First-principles data

| Compound | Space group | System | Functional | Remark | Result |
|---|---|---|---|---|---|
| gas-phase dissociation ReO(NMe2)⁺ → Re(NMe2)⁺ + O | - | - | ωB97M-V//ωB97X-D3(BJ) | not checked against measurements; a ground state's spin is unsure | D(0 K) 6.22 eV |
| amorphous In-Ga-O with In:Ga = 3:1 | - | In atom (bonded to 6 O; 2.78 Å from the defect) at an O vacancy holding two H (charge +2; as one H on metal and a hydroxyl; the missing O was bonded to 2 In and 2 Ga; nearest metals Ga at 2.0 Å, In at 2.2 Å, Ga at 2.2 Å, In at 2.7 Å and Ga at 3.4 Å) | LAK on r²SCAN geometries | such values missed their lab check, which had only other elements; a learned potential made the glass | C_Q(¹¹⁵In) 237 MHz |
| a-InGaZnO (In:Ga:Zn = 1:2:1) | - | O atom (bonded to 1 In and 3 Ga at 1.91 to 2.58 Å), quenched structure 3, no defects | DFT-r2SCAN | such values missed their lab check; a learned potential made the glass | oxygen-17 quadrupolar coupling C_Q 4.77 MHz; quadrupolar asymmetry parameter η$_Q$ 0.33 |
| bare amorphous InGaZnO4 | - | Ru atom (bonded to 4 O, and to 2 O of the surface) of intact adsorbed RuO4, coverage 0.86 per nm² | r²SCAN on r²SCAN+rVV10 geometries | one small patch, and a learned potential made the glass; less sure, as electrons probably drifted into a level that the hole pulls down | q$_{Bader}$(Ru) with the core hole (hole charge included) 1.70 e; Bader electron gain ΔN of the adsorbate in response to core ionization (overestimates the transferred charge) 0.84 |
| reaction Ru(Me-amd)* + O* → Ru(CH3NC(CH2)NCH3)* + OH* on Ru(10-11) | - | Me-amd: N,N'-dimethylacetamidinate | r²SCAN+rVV10//rev-vdW-DF2 | this method puts whole depositions too far uphill | energy of reaction with all species adsorbed separately 0.21 eV |
| dissociative electron ionisation of an isolated InCl(NH$_3$) molecule into In(NH$_3$)⁺, atomic chlorine and 2 outgoing electrons | - | - | PBE0-D3(BJ)//ωB97X-D3(BJ) | not checked against measurements | minimum energy thermochemically required for the reaction at 0 K 9.47 eV |
| gas-phase dissociation AlMe2(CF3)⁺ → AlMe(CF3)⁺ (rearranged) + CH3 | - | - | ωB97M-V//ωB97X-D3(BJ) | not checked against measurements | D(0 K) -0.03 eV |
| Mo | Im-3m, no. 229 | Cd substituting for Mo at the unstable stacking fault for 1/2[11-1] slip on (112) | RPBE on r²SCAN geometries | not checked against measurements | ΔE$_{seg}$ (site adjacent to the fault plane, nearest position, negative = segregation favored) -0.789 eV |
| overlayer of OH on Al-terminated RuAl(100) | - | 1.07 nm² surface supercell | r²SCAN+rVV10//rev-vdW-DF2 | not checked against measurements | E$_{form}$ per adsorbate (mean, 0.9 nm⁻², reference states H$_2$O(g), H$_2$(g)) -1.34 eV; E$_{form}$ per adsorbate (mean, 3.7 nm⁻², reference states H$_2$O(g), H$_2$(g)) -1.56 eV; E$_{form}$ per adsorbate (mean, 5.6 nm⁻², reference states H$_2$O(g), H$_2$(g)) -1.54 eV; E$_{form}$ per adsorbate (mean, 7.4 nm⁻², reference states H$_2$O(g), H$_2$(g)) -1.44 eV; E$_{form}$ per adsorbate (mean, 14.9 nm⁻², reference states H$_2$O(g), H$_2$(g)) -1.23 eV |
| gas-phase ion-pair formation e⁻ + MoCl4(PMe3) → MoCl4⁻ + PMe3⁺ + e⁻ | - | - | B2GP-PLYP-D3(BJ)//ωB97X-D3(BJ) | not checked against measurements | minimum energy thermochemically required for the reaction at 0 K 6.62 eV |
| clean monoclinic ZrO$_2$(-111) | - | ordered monolayer of the carboxylic acid C3H6O2 (R-COOH → RCOO* + H*, R = ethyl, H* on a surface anion), 2.25 × 10¹⁴ molecules/cm², 1 per cell | rev-vdW-DF2 | this kind of calculation missed its lab check | height of the monolayer's topmost atom above that of the uncoated surface, excluding hydrogen atoms 3.3 Å |
| Si$_4$O$_5$N$_2$ with an amorphous structure | - | reaction Si-N + NH3 → Si-NH2 + H-N of one molecule with one Si-N bond, at one 1.81 Å bond picked for a low transition state, with the attacked Si bonded to 2 O and 2 N, and the leaving N to 3 Si at angles of 86° and 150° to the bond, before the molecule comes | r²SCAN+rVV10 | a learned potential made the glass | QTAIM charge of the attacked Si center 3.18 e; net Bader charge on the departing N -2.30 e |
| gas-phase reaction Ta(nPr)Cl4 → TaCl4 + nPr | - | - | ωB97M(2)//PBE0-D3(BJ) | - | bond dissociation enthalpy at 298 K 225.1 kJ mol⁻¹ |
| 2H-MoTe$_2$ | P6$_3$/mmc, no. 194 | point defect Al$_{\mathrm{i}}$ | DD-RSH-CAM | a lower state may be missing; a further charge may be stable; this method missed its lab check | lowest stable net charge 0.00 e |
| tetragonal (P42/nmc) phase of Hf$_{0.5}$Zr$_{0.5}$O$_2$ doped with Sr on 9.38% of cation sites, with 4.69% of the O sites vacant for charge compensation | - | 0 GPa, Zr$_{15}$Hf$_{14}$Sr$_3$O$_{61}$ quasirandom supercell, single configuration | r²SCAN+rVV10 | not checked against measurements; the tetragonal cell is distorted, and is tetragonal only on average; nearer to cubic than to tetragonal | pseudocubic lattice parameter, shortest axis 5.123 Å; intermediate pseudocubic lattice constant 5.132 Å; longest pseudocubic lattice parameter 5.142 Å |
| Cl-doped amorphous In-Ga-O (one Cl_O, In:Ga = 1:1) | - | charge +1, as a chloride ion, with Cl bonded to Ga at 2.32 Å, Ga at 2.67 Å, Ga at 2.67 Å, In at 2.97 Å | DFT-r2SCAN | a learned potential made the glass | highest defect-mode frequency in the harmonic, fixed-host approximation 270 1/cm; Bader effective charge of that Cl -0.67 e |
| TiSi$_2$ | Fddd, no. 70 | structure type C54, axis convention c > a > b, shear plane (001), shear direction [010], other σ$_{ij}$ = 0 | DFT-r2SCAN | past the first instability in r2SCAN | frequency of the softest non-translational phonon mode in a small supercell under 24.5% shear strain (negative values denote imaginary modes) 1.68 THz |
| isolated neutral Ti–Ag atom pair | - | lowest-lying state found, central collision (b = 0), energy in the centre-of-mass frame | scalar-relativistic r²SCAN | not checked against measurements; r2SCAN's free Ti atom has a configuration that isn't the lowest in CCSD(T) | classical turning point at 1 eV 1.926 Å; classical turning point at 3 eV 1.795 Å; classical turning point at 10 eV 1.568 Å; classical turning point at 30 eV 1.322 Å; classical turning point at 100 eV 1.049 Å; classical turning point at 300 eV 0.816 Å |
| GaN | - | point defect Cu$_{\mathrm{Ga}}$, charge -1, spin 1/2, about Cs symmetry, nucleus: Ga with 4 N at 1.92 to 1.96 Å, 3.17 Å from the atom with the most spin, mean of 3 alike | DD-PBE0 on HSE06 geometries | - | ⁶⁹Ga quadrupolar coupling constant C$_Q$ -10.6 MHz; ∫(ρ↑ − ρ↓) dV over the atom's Voronoi cell 0.004 electrons |
| a-SiO$_2$ (4.1 OH/nm²) | - | reaction Ru(PhEt)(Et-chd) → Ru(PhEt)* + Et-chd (Ru(PhEt)(Et-chd) = (1-ethyl-1,4-cyclohexadiene)(ethylbenzene)ruthenium) at a full inhibitor layer of bis(dimethylamino)dimethylsilane (bound by SiMe2(NMe2)2 + H* → SiC4H12N* + C2H7N; 2.1 per nm²), less one molecule per cell,, 1.45 nm² surface unit cell | optB88-vdW//r²SCAN+rVV10 | not checked against measurements; from a constrained structure, not a true saddle; one patch of a glass that a learned potential made; the constraint may raise the top; the products lie above the transition state; the reference layer relaxed to a lower form; the slab has a lower form | apparent barrier (transition state vs. separated reactants) 1.73 eV; shift of the transition-state energy by the inhibitor, inhibited less uninhibited surface, each at its best site 1.75 eV |
| SiH3(NMe2) adsorbed on Si0.5Ge0.5(100)-(2×1), with one H on each dimer atom | - | 0.82 intact molecules per nm² | rev-vdW-DF2//r²SCAN+rVV10 | not checked against measurements; one random arrangement of the alloy | adsorption energy, defined as E(adsorbate/surface) − E(surface) − E(free adsorbate) -0.36 eV |
| bare Mo(110) versus amorphous Si3N4 with 4.3 F and 4.3 NH per nm² | - | initial uptake of MoCl5 after the inhibitor aniline (100 Pa; a layer with a one-molecule gap in each cell wherever it stays), gas-phase precursor at a pressure of 10 Pa | transition-state theory on rev-vdW-DF2//r²SCAN+rVV10 (no better than guessing on published processes) | this method missed its lab check on sticking probabilities; first steps on ideal surfaces, not a film's selectivity; one patch of a glass that a learned potential made; the limits are for a further step that takes 1 s or no time; the slab has a lower form; this approach missed its lab check on selectivity; uptake on Mo(110) may be too high | lower limit of log10 of the uptake rate on Mo(110) over that on fluorinated Si3N4 (250 °C) 1.5; lower limit of log10 of the uptake rate on Mo(110) over that on fluorinated Si3N4 (400 °C) 2.2; lower limit of log10 of the uptake rate on Mo(110) over that on fluorinated Si3N4 (550 °C) 2.5; upper limit of log10 of the uptake rate on Mo(110) over that on fluorinated Si3N4 (250 °C) 4.8; upper limit of log10 of the uptake rate on Mo(110) over that on fluorinated Si3N4 (400 °C) 4.7; upper limit of log10 of the uptake rate on Mo(110) over that on fluorinated Si3N4 (550 °C) 4.6 |
| a 5-layer stack of WS2 in AbA CaC AcA CbC BcB stacking | - | sites lettered from the bottom, anions in capitals | optB86b-vdW | not checked against measurements | ΔV (electrostatic potential averaged over atomic sites, layer 2 − layer 1, counted from the bottom) 63.7 mV; ΔV (electrostatic potential averaged over atomic sites, layer 3 − layer 2, counted from the bottom) 0.1 mV; ΔV (electrostatic potential averaged over atomic sites, layer 4 − layer 3, counted from the bottom) -57.2 mV; ΔV (electrostatic potential averaged over atomic sites, layer 5 − layer 4, counted from the bottom) -7.9 mV |
| an adlayer of atomic Cl on Si-terminated ZrSi2(021) (axes c < a < b) | - | 0.92 nm² cell | optB88-vdW//rev-vdW-DF2 | not checked against measurements | adlayer formation energy per adsorbate at 1.1/nm², with gas-phase Cl$_2$ as the reference state -2.54 eV; adlayer formation energy per adsorbate at 3.3/nm², with gas-phase Cl$_2$ as the reference state -2.50 eV; adlayer formation energy per adsorbate at 4.4/nm², with gas-phase Cl$_2$ as the reference state -2.36 eV; adlayer formation energy per adsorbate at 5.5/nm², with gas-phase Cl$_2$ as the reference state -2.25 eV; adlayer formation energy per adsorbate at 6.6/nm², with gas-phase Cl$_2$ as the reference state -2.19 eV |